First-principles data

r²SCAN-L predicts that rhombohedral Li2CaPbCl6 (#146) (ε_[0001] = -3%, uniaxial) has an electron band mass of 1.16 m_e.